Calculated properties

According to GGA-PBEsol, perovskite rubidium manganese fluoride (-2% equibiaxial strain in (001)) has a largest local spin magnetic moment μ_spin of 4.049 μB, a strain-induced change in total energy of 5.254 meV per atom and an average in-plane stress (σxx + σyy)/2 (tensile > 0) of -2.830 GPa.
According to MACE-MPA-0 (machine-learned potential), TiZrHf2O8 (P-4m2, #115) has a V/N of 11.1 Å³/atom.
At the r²SCAN level, Sn2HfSiO8 (P3m1, #156) (remark: doubtful: it includes the strain energy of another functional's geometry) shows a formation energy per atom of -2.23 eV per atom.
At the MEAM (force field) level, rock-salt TiN (Fm-3m) (-1.5% uniaxial strain along [001]) shows a strain-induced change in total energy of 4.292 meV per atom and an applied uniaxial stress (σ > 0 for tension) of -9.837 GPa.